Simulation summary

With PBE0-D3(BJ) on r²SCAN+rVV10 geometries, we obtain for the reaction P=O + HCl → P(Cl)-OH of one molecule with one P=O bond in borophosphosilicate glass with three B and two P to 14 Si (modelled as Si28B6P4O75) (at one 1.46 Å bond picked as typical, with the attacked P bonded to 4 O, and the double bond's O to 1 P) (remark: the glass is a bond-switching model) a calculated band gap E<sub>g</sub> at Γ of the pristine host (no molecule present) of 7.78 eV.
Calculations on the reaction Zr-O + HCl → Zr-Cl + H-O of one molecule with one Zr-O bond in Zr<sub>2</sub>Al<sub>2</sub>O<sub>7</sub> (amorphous) (one representative site: d(Zr–O) = 2.18 Å, attacked Zr neighbors 7 O, leaving O neighbors 1 Al + 3 Zr, ∠Zr–O–X = 99°, 99°, 131° from this bond) with PBE0-D3(BJ) on r²SCAN+rVV10 geometries (remark: a learned potential made the glass) yield a calculated band gap E<sub>g</sub> at Γ of the pristine host (no molecule present) of 6.20 eV.
Calculations on the reaction B-N + CH3OH → B-OCH3 + H-N of one molecule with one B-N bond in amorphous SiBCN with 8% H (modelled as Si28B24N54C8H10) (at one 1.45 Å bond picked for a low transition state, with the attacked B bonded to 3 N, and the leaving N to 1 H and 2 B at angles of 104° and 118° to the bond) with PBE0-D3(BJ) on r²SCAN+rVV10 geometries (remark: the glass is a bond-switching model; this glass's gap and easiest reactions may be those of defects) yield a calculated band gap E<sub>g</sub> at Γ of the pristine host (no molecule present) of 4.09 eV and a calculated zone-centre energy gap of the cell before the neighbouring molecule reacts of 4.25 eV.